Simulation summary

r2SCAN meta-GGA run on InGaZnO4 (amorphous), O atom (bonded to 2 In and 2 Zn; 2.65 Å from the defect) at interstitial H (charge -1; as a hydroxyl; nearest metals In at 2.6 Å, Zn at 2.6 Å, Ga at 2.7 Å, In at 2.7 Å and In at 2.7 Å) (remark: such values missed their lab check; a learned potential made the glass; metals trap two of the electrons, and in HSE06 such forms are almost never as stable as charge +1) finished: ¹⁷O C_Q = -2.96 MHz, quadrupolar asymmetry = 0.86